First-principles data

Q: What does r2SCAN molecular dynamics give for one impact of a neutral 25 eV Cl atom on restructured a-Si3N4 with NH2 and NH (perpendicular impact, aimed 1.12 Å laterally from a N atom lying 4.2 Å beneath the top and 0.41 Å from a Si atom 5.2 Å beneath the top, 0 K slab) (remark: one trajectory, not a mean; a learned potential made the glass)?
A: The maximum depth d_max of Cl below the topmost host atom (negative above it) is 4.43 angstrom, the distance of closest approach between the projectile and any H atom is 1.79 angstrom, the distance of closest approach between the projectile and any N atom is 1.64 angstrom, the distance of closest approach between the projectile and any Si atom is 1.63 angstrom, the largest recoil energy imparted to any one silicon atom of the target is 3.64 eV and the largest recoil energy imparted to any one nitrogen atom of the target is 3.86 eV.